[TASK] an O vacancy with added 2 H near the interface of amorphous Al2O3 on ZnO(11-20), 0.5 Å into the amorphous Al2O3 from interface 1 (remark: one site in one model; one charge is only metastable; the glass itself may hold the carrier; the same calculation in HSE06 missed its lab check): trap energy E_T − E_V for the +1/0 transition, with respect to the ZnO valence band = 0.02 eV